Calculated properties

BAs containing 10^19.2 Be atoms/cm³, grown at 900 °C and anion richness 0.5 (0 = anion-poor, 1 = anion-rich); HSE (25% exact exchange, 33% in cubic BN) defect energies in mass action; log₁₀ of the valence-band hole concentration in cm⁻³: 19.20; dopant chemical potential relative to saturation: 0.0831 eV